Calculated properties

atomic oxygen incorporated interstitially just below the (111)-oriented Ir surface, weakest-bound O at 10.3 atoms/nm² (6/cell), most stable subsurface site at depth ≤ 2.15 Å, others still adsorbed | BEEF-vdW on rescaled rev-vdW-DF2 geometries (remark: the same calculation in rev-vdW-DF2 missed its lab check on pure metals) | energy relative to the adsorbed state O* 1.96 eV
subsurface interstitial O under the Ni-terminated δ-Ni2Si(100) surface, axes b < a < c, the most weakly bound atom of an adsorbed layer of 5.7 O atoms/nm² (3 per cell), with the others left on the surface, most stable site up to 2.15 Å deep | rev-vdW-DF2 (remark: this method missed its lab check on pure metals; reference state: metastable, as a structure with a displaced host atom lies lower) | energy relative to the adsorbed state O* 1.19 eV
O absorbed interstitially just under the Si-terminated (112) surface of WSi2 (tetragonal), weakest-bound O at 4.8 atoms/nm² (4/cell), most stable subsurface site at depth ≤ 2.15 Å, others still adsorbed | rev-vdW-DF2 (remark: this method missed its lab check on pure metals) | energy relative to the adsorbed state O* 2.33 eV
atomic oxygen incorporated interstitially just below the Si-terminated (111) facet of NiSi2, 3 O* per cell, areal density 5.9 nm⁻², weakest-binding one moved to its minimum-energy site 2.58–5.16 Å under the surface, other O* staying adsorbed | r2SCAN+rVV10 on rescaled rev-vdW-DF2 geometries (remark: the same calculation in rev-vdW-DF2 missed its lab check on pure metals; the layer reconstructs the surface, and other reconstructions may be lower; reference state: metastable, as a structure with a displaced host atom lies lower) | energy relative to the adsorbed state O* 1.98 eV
O at a subsurface interstitial site of the Ni/Si-terminated NiSi(111) surface, axes b < a < c, the most weakly bound atom of an adsorbed layer of 5.2 O atoms/nm² (4 per cell), with the others left on the surface, most stable site 2.15 to 4.3 Å deep | BEEF-vdW on rescaled rev-vdW-DF2 geometries (remark: the same calculation in rev-vdW-DF2 missed its lab check on pure metals; the layer reconstructs the surface, and other reconstructions may be lower) | energy relative to the adsorbed state O* 2.57 eV